At the rev-vdW-DF2 level, the band of the skeletal bend at CH bonded to two C and O (mixed with the skeletal bend at Hf bonded to five O; the lower in wavenumber of 2 such; one mode per cell) at the reacting site after the step O-H* + Hf(OiPr)4 → O-Hf(OiPr)3* + iPrOH on α-cristobalite SiO2(101) with 4.9 single silanols per nm² (1.6 nm² cell) (remark: such values missed their lab check in r2SCAN+rVV10; the product may have lower forms) shows a harmonic wavenumber of 338 cm-1.
At the r²SCAN+rVV10 level, the band of the Si-N stretch of NH bonded to Hf and Si (mixed with the rock of NH2 bonded to Si; one mode per cell) at the reacting site after the step N-H* + HfCp(NMe2)3 → N-Hf(C5H5)(NMe2)2* + HNMe2 on β-Si3N4(0001) surface terminated with 6.0 NH2 and 6.0 NH per nm² (1.5 nm² cell) (remark: such values missed their lab check in r2SCAN+rVV10; the product may have lower forms) shows a harmonic wavenumber of 894 cm-1.
According to rev-vdW-DF2, the band of the skeletal bend at C bonded to three C, Pt and Ru (mixed with the rock of CH2 bonded to C and Ru; Pt-C stretch of CH3 bonded to Pt; the 2nd highest in wavenumber of 4 such; one mode per cell) at the reacting site after the step Pt(MeCp)Me3 → C9H15Pt* + H* (Pt(MeCp)Me3 dissociates at a C-H bond of the ring's methyl) on O/Ru(0001) at θ = 1/4 ML, hcp hollow sites, (2×2) (1.0 nm² cell) (remark: such values missed their lab check in r2SCAN+rVV10; the product may have lower forms) has a harmonic wavenumber of 558 cm-1.
According to PBEsol, the band of the scissor of SiH2 bonded to two Ge (one mode per cell) at the reacting site before the step SiH2* → SiH* + H* (bridging neighbouring atoms of two dimers in one row (Ge and Ge)) on Si(001)-(2×1) with its outermost layer of Ge, otherwise bare (2.4 nm² cell) has a harmonic wavenumber of 856 cm-1.
At the PBEsol level, a defect pair of a substitutional oxygen impurity at the sulfur site and a substitutional titanium impurity at the molybdenum site in 2H-MoS2 (2H polytype, at the measured lattice, charge -1, Cs symmetry, local vibrational mode: the 2nd highest of 3) (remark: may lie within the host's longitudinal optical band) shows a harmonic wavenumber of 489 cm-1.
At the PBEsol at r²SCAN's lattice level, a defect pair of a substitutional carbon impurity at the phosphorus site and a substitutional silicon impurity at the indium site in cubic InP [F-43m, cubic] (charge 0, C3v symmetry, local vibrational mode: the highest of 6 found about its light atoms, shared by the defect's Si and C) (remark: further local modes may be missing) shows a harmonic wavenumber (64-site cell, one k-point) of 649 cm-1.
According to RPBE at r²SCAN's lattice, a nitrogen antisite on the aluminum site in 2H-AlN (charge +3, Cs symmetry, local vibrational mode: the 2nd highest of 2) has a harmonic wavenumber of 1007 cm-1.
According to r²SCAN+rVV10, the band of the symmetric B-H stretch of BH2 bonded to Si (one mode per cell) at the reacting site after the step BH3(g) → BH2* + H* (at the two atoms of one dimer (bare Si and bare Si)) on clean Si0.25Ge0.75(001)-2×1 (2.5 nm² cell) (remark: the product may have lower forms) has a harmonic wavenumber of 2557 cm-1, an anharmonic wavenumber (Morse estimate) of 2457 cm-1 and a harmonic wavenumber with D in place of H of 1850 cm-1.
At the r2SCAN level, interstitial N next to interstitial N in wurtzite GaN [P63mc] (charge +1, C1 symmetry, local vibrational mode: the 4th highest of 7) (remark: may lie within the host's longitudinal optical band) shows a harmonic wavenumber of 784 cm-1, a harmonic wavenumber (¹⁵N in place of ¹⁴N at both of the defect's N) of 779 cm-1 and a harmonic wavenumber (¹⁵N in place of ¹⁴N at an N 1.40 Å from the defect's N) of 770 cm-1.
At the r²SCAN+rVV10 level, the band of the skeletal bend at N bonded to two C and two Ga (mixed with the Ga-N stretch of N bonded to two C and two Ga; skeletal bend at Ga bonded to N and three O; one mode per cell) at the reacting site after the step SiMe3(NMe2) → SiMe3* + NMe2* on bare (010) surface of β-Ga2O3 (1.4 nm² cell) (remark: such values missed their lab check in r2SCAN+rVV10; the product may have lower forms) shows a harmonic wavenumber of 525 cm-1 and a harmonic wavenumber with D in place of H of 475 cm-1.
According to rev-vdW-DF2, the band of the antisymmetric stretch of H bonded to Mo and Si (mixed with the symmetric stretch of H bonded to Mo and Si; one mode per cell) at the reacting site before the step SiH2* → SiH* + H* (earlier: SiH4 dissociates at its bond to H, then the fragment gives H to the face) on bare Mo(110) (1.1 nm² cell) (remark: such values missed their lab check in r2SCAN+rVV10) has a harmonic wavenumber of 1027 cm-1.
At the HSE06 at r²SCAN's lattice level, a defect pair of a substitutional nitrogen impurity at the oxygen site and a substitutional silicon impurity at the yttrium site in cubic Y2O3 [Ia-3, cubic] (charge +4, C1 symmetry, local vibrational mode: the 2nd highest of 6) (remark: its lab check passed, but had no case like this) shows a harmonic wavenumber of 957 cm-1.
According to RPBE at r²SCAN's lattice, a defect pair of a substitutional sulfur impurity at the nitrogen site and hydrogen in an interstitial position in c-BN (charge 0, C3v symmetry, local vibrational mode: the 2nd highest of 2, a bend or wag of H across its bond to B, 2-fold degenerate) has a harmonic wavenumber of 1883 cm-1.
At the RPBE at r²SCAN's lattice level, a substitutional nitrogen impurity at the oxygen site in cubic Sc2O3 (charge +2, C1 symmetry, local vibrational mode: the only one, mainly a stretch of O-N) (remark: its lab check passed, but had no case like this) shows a harmonic wavenumber of 1027 cm-1.
According to r2SCAN, a defect pair of interstitial carbon and oxygen in an interstitial position in 4H-SiC (4H polytype, charge -2, C1 symmetry, local vibrational mode: the 2nd highest of 4 found about its light atoms) has a harmonic wavenumber of 1106 cm-1, a harmonic wavenumber (¹³C in place of ¹²C at the defect's C) of 1090 cm-1, a harmonic wavenumber (¹⁸O in place of ¹⁶O at the defect's O) of 1103 cm-1 and a harmonic wavenumber (¹³C in place of ¹²C at a C 1.47 Å from the defect's C) of 1090 cm-1.
According to PBEsol, the band of the rock of CH3 bonded to N (the 2nd highest in wavenumber of 3 such; one mode per cell) at the reacting site before the step NMe2* + H* → HNMe2 (earlier: HNMe2 dissociates at a bond to H) on uncovered (111) face of rhodium (1.0 nm² cell) (remark: such values missed their lab check in r2SCAN+rVV10) has a harmonic wavenumber of 1062 cm-1.
At the r²SCAN+rVV10 level, the band of the Hf-O stretch of OH bonded to two Hf (one mode per cell) at the reacting site after the step O-MoF5* + H2O → O-MoF4(OH)* + HF (earlier: MoF6 binds at O-H and loses F as HF) on OH-covered monoclinic HfO2(-111) (2.3 terminal OH nm⁻², 2.3 bridging OH nm⁻²) (1.3 nm² cell) (remark: such values missed their lab check in r2SCAN+rVV10; other bonds also changed, which the equation doesn't show; the product may have lower forms; less sure, as it couples to atoms that were held) shows a harmonic wavenumber of 505 cm-1.
According to PBEsol, a defect pair of an indium substitutional and fluorine in an interstitial position in diamond-cubic Ge [Fd-3m, cubic] (at the measured lattice, charge 0, C1 but nearly Cs symmetry, local vibrational mode: the highest of 2, mainly a stretch of Ge-F) (remark: the cell may be too small) has a harmonic wavenumber (64-site cell, one k-point) of 496 cm-1.
According to rev-vdW-DF2, the band of the Si-O stretch of O bonded to Ga and Si (one mode per cell) at the reacting site before the step O-Si(SiCl3)Cl2* + H2O → O-Si(SiCl3)Cl(OH)* + HCl (earlier: Si2Cl6 binds at O-H and loses Cl as HCl; SiCl3 = trichlorosilyl) on amorphous InGaZnO4 with 6.9 OH per nm² (1.2 nm² cell) (remark: such values missed their lab check in r2SCAN+rVV10; one small patch, and a learned potential made the glass) has a harmonic wavenumber of 1001 cm-1.
According to PBEsol, the band of the antisymmetric C-H stretch of CH3 bonded to C (4 modes per cell) at the reacting site after the step Ru(dmbd)(CO)3 → Ru(dmbd)(CO)2* + CO (dmbd = 2,3-dimethylbutadiene) on hydroxyl-terminated α-Al2O3(0001) (15.3 μ-OH/nm²) (1.4 nm² cell) (remark: such values missed their lab check in r2SCAN+rVV10; the product may have lower forms) has a harmonic wavenumber (intensity-weighted mean) of 3050 cm-1.
According to RPBE at r²SCAN's lattice, a defect pair of a substitutional boron impurity at the germanium site and a vacant silicon site in zincblende Si0.5Ge0.5 (an ordered alloy, charge 0, C3v symmetry, local vibrational mode: the 3rd highest of 3, 2-fold degenerate, in a phonon gap) (remark: its lab check passed, but had no case like this; may depend on the cell's size and k-points) has a harmonic wavenumber of 272 cm-1.
At the PBEsol at r²SCAN's lattice level, a defect pair of a substitutional phosphorus impurity at the silicon site and a vacant silicon site in ZrSiO4 [I4_1/amd, tetragonal] (charge -3, Cs symmetry, local vibrational mode: the only one) (remark: its lab check passed, but had no case like this; may lie within the host's longitudinal optical band) shows a harmonic wavenumber of 1114 cm-1.
At the RPBE at r²SCAN's lattice level, a vacancy of As next to interstitial H in zinc-blende AlAs [F-43m] (charge 0, C2v symmetry, local vibrational mode: the 2nd highest of 7, a bend or wag of H across its bonds to Al and Al) (remark: the cell may be too small; may depend on the cell's size and k-points) shows a harmonic wavenumber of 671 cm-1.
According to r2SCAN, a defect pair of a substitutional molybdenum impurity at the tungsten site and hydrogen in an interstitial position in tungstenite (WS2) [P6_3/mmc, hexagonal] (2H polytype, at the measured lattice, charge +1, Cs symmetry, local vibrational mode: the 5th highest of 5, mostly of atoms other than the defect's H, in a phonon gap) (remark: its lab check passed, but had no case like this) has a harmonic wavenumber of 197 cm-1.